Simulation summary

1. single Ir adatom at a B-type step on Ir(111) with Al in every other edge site: transition-state theory on r2SCAN+rVV10 (remark: this method missed its lab check on barriers; the adatom is metastable, as it's lower once it enters or rearranges the surface; the added element's arrangement is assumed) edge-diffusion jump rate per path along the base of the step at 25 °C 0.0035 s⁻¹, edge-diffusion jump rate per path along the base of the step at 100 °C 3.1 s⁻¹
2. a single Mn adatom at an A step (with a square microfacet) of Ni(111): transition-state theory on r2SCAN+rVV10 with RPBE's prefactor (remark: this method missed its lab check on barriers) edge-diffusion jump rate per path along the base of the step at 25 °C 3.6e+08 s⁻¹, edge-diffusion jump rate per path along the base of the step at 100 °C 2.2e+09 s⁻¹, edge-diffusion jump rate per path along the base of the step at 250 °C 1.8e+10 s⁻¹, edge-diffusion jump rate per path along the base of the step at 400 °C 5.7e+10 s⁻¹
3. single Ag adatom at a densely packed step edge of Pt(100): transition-state theory on RPBE with r2SCAN+rVV10's prefactor (remark: the same calculation in r2SCAN+rVV10 missed its lab check on barriers) edge-diffusion jump rate per path along the base of the step at 25 °C 1e+08 s⁻¹, edge-diffusion jump rate per path along the base of the step at 100 °C 8e+08 s⁻¹, edge-diffusion jump rate per path along the base of the step at 250 °C 8.5e+09 s⁻¹, edge-diffusion jump rate per path along the base of the step at 400 °C 3.1e+10 s⁻¹
4. single Ir adatom at a B step (with a triangular microfacet) of fcc Co(111): transition-state theory on RPBE (remark: the same calculation in r2SCAN+rVV10 missed its lab check on barriers; the adatom is metastable, as it's lower once it enters or rearranges the surface) edge-diffusion jump rate per path along the base of the step at 25 °C 290000 s⁻¹, edge-diffusion jump rate per path along the base of the step at 100 °C 6.6e+06 s⁻¹, edge-diffusion jump rate per path along the base of the step at 250 °C 2.3e+08 s⁻¹, edge-diffusion jump rate per path along the base of the step at 400 °C 1.6e+09 s⁻¹
5. isolated Zn adatom at the B-type step (triangular microfacet) on Ag(111): transition-state theory on RPBE with r2SCAN+rVV10's prefactor (remark: the same calculation in r2SCAN+rVV10 missed its lab check on barriers) edge-diffusion jump rate per path along the base of the step at 25 °C 2.9e+09 s⁻¹, edge-diffusion jump rate per path along the base of the step at 100 °C 1.1e+10 s⁻¹, edge-diffusion jump rate per path along the base of the step at 250 °C 4.7e+10 s⁻¹
6. a single Co adatom at a close-packed step of Mo(110): transition-state theory on RPBE with r2SCAN+rVV10's prefactor (remark: the same calculation in r2SCAN+rVV10 missed its lab check on barriers; functionals disagree on its spin) edge-diffusion jump rate per path along the base of the step at 25 °C 19000 s⁻¹, edge-diffusion jump rate per path along the base of the step at 100 °C 820000 s⁻¹, edge-diffusion jump rate per path along the base of the step at 250 °C 6e+07 s⁻¹, edge-diffusion jump rate per path along the base of the step at 400 °C 6.4e+08 s⁻¹
7. single Al adatom at an A step (with a square microfacet) of Ti(0001): transition-state theory on RPBE with PBEsol's prefactor (remark: the same calculation in r2SCAN+rVV10 missed its lab check on barriers) edge-diffusion jump rate per path along the base of the step at 25 °C 3.1e+06 s⁻¹, edge-diffusion jump rate per path along the base of the step at 100 °C 5.3e+07 s⁻¹, edge-diffusion jump rate per path along the base of the step at 250 °C 1.4e+09 s⁻¹, edge-diffusion jump rate per path along the base of the step at 400 °C 8.4e+09 s⁻¹